- ordered AlAs0.75Sb0.25 (space group Cm), +4.5% equibiaxial strain in (010), other strain components zero: LDA hole mass (harmonic mean over directions) 0.174 m_e, energy relative to the unstrained cell 45.78 meV/atom, mean in-plane stress, positive in tension 6.245 GPa